{"compound": "C6H20I4N2O2Pb", "space_group": "P21/c, no. 14", "method": "r2SCAN+rVV10", "shear modulus [GPa]": 7.1, "Young's modulus [GPa]": 18.7, "Poisson ratio": 0.32, "density [g/cm³]": 3.28, "hydrostatic bulk modulus [GPa]": 16.6, "universal anisotropy index": 0.57}
{"compound": "ZnTi3N2", "space_group": "P63/mmc, no. 194", "method": "r2SCAN meta-GGA", "shear modulus [GPa]": 117, "Young's modulus [GPa]": 287, "Poisson ratio": 0.23, "density [g/cm³]": 5.53, "hydrostatic bulk modulus [GPa]": 175, "universal anisotropy index": 0.16}
{"compound": "La2Co2Te", "space_group": "P63/mmc, no. 194", "method": "r2SCAN meta-GGA", "shear modulus [GPa]": 29.5, "Young's modulus [GPa]": 77.4, "Poisson ratio": 0.31, "density [g/cm³]": 6.77, "hydrostatic bulk modulus [GPa]": 68.1, "universal anisotropy index": 0.13}
{"compound": "BaAu3Ga", "space_group": "P4/nmm", "method": "r2SCAN meta-GGA", "shear modulus [GPa]": 22.7, "Young's modulus [GPa]": 61.6, "Poisson ratio": 0.36, "density [g/cm³]": 11.2, "hydrostatic bulk modulus [GPa]": 70.1, "universal anisotropy index": 1.2}
{"compound": "Ir2ZnAl", "space_group": "P4/mmm, no. 123", "method": "r2SCAN meta-GGA", "shear modulus [GPa]": 123, "Young's modulus [GPa]": 316, "Poisson ratio": 0.28, "density [g/cm³]": 14.7, "hydrostatic bulk modulus [GPa]": 243, "universal anisotropy index": 0.11}
{"compound": "La2AlGe2", "space_group": "C2/c, no. 15", "method": "r2SCAN meta-GGA", "shear modulus [GPa]": 43.7, "Young's modulus [GPa]": 109, "Poisson ratio": 0.24, "density [g/cm³]": 6.08, "hydrostatic bulk modulus [GPa]": 70.0, "universal anisotropy index": 0.15}
{"compound": "La2Pd4InGa3", "space_group": "P-4m2", "method": "r2SCAN meta-GGA", "shear modulus [GPa]": 16.0, "Young's modulus [GPa]": 45.7, "Poisson ratio": 0.43, "density [g/cm³]": 8.37, "hydrostatic bulk modulus [GPa]": 102, "universal anisotropy index": 2.4}
{"compound": "CaPd4SnP2", "space_group": "P4/mmm, no. 123", "method": "r2SCAN meta-GGA", "shear modulus [GPa]": 28.4, "Young's modulus [GPa]": 79.2, "Poisson ratio": 0.39, "density [g/cm³]": 7.59, "hydrostatic bulk modulus [GPa]": 123, "universal anisotropy index": 3.6}